Calculated properties

r2SCAN run on monoclinic Ra2CePaO6 [C2/m] finished: average volume per atom = 18 Å^3/atom